Calculated properties

| Compound | Space group | Case | Functional | Result |
|---|---|---|---|---|
| Ca3Mg2N2F4 | Immm | spin-paired calculation | DFT (r2SCAN) | ρ_calc 2.94 g/cm³; cohesive energy 4.81 eV per atom |
| CaScSiB7 | Pmc2_1 | - | DFT (r2SCAN) | ρ_calc 2.85 g/cm³; cohesive energy 5.86 eV per atom; DOS(EF) 0.102 per eV per atom |